DFT results

corundum (Al₂O₃), Ir substitutional on Al, charge -3, spin 1/2, about C1 symmetry, nucleus: Al with 6 O at 1.84 to 1.97 Å, 4.44 Å from the atom with the most spin | HSE06 (remark: this charge is never the stable one) | ²⁷Al CQ -2.21 MHz | nuclear quadrupole coupling asymmetry η 0.89 | local spin population from Voronoi analysis 0.007 electrons | site-projected net spin of s character (PAW sphere) 0.002 electrons | p-projected spin magnetization within the atom's PAW sphere 0.003 electrons | Nd↑ − Nd↓ in the atom's PAW sphere 0.001 electrons
wurtzite AlN, pair made of H in an interstitial position and a Ca substitutional on Al, charge -1, spin 1/2, about Cs symmetry, nucleus: Al with 4 N at 1.88 to 1.90 Å, 4.02 Å from the atom with the most spin | PBEsol on HSE06 geometries (remark: this charge is never the stable one) | ²⁷Al CQ 1.95 MHz | local spin population from Voronoi analysis 0.010 electrons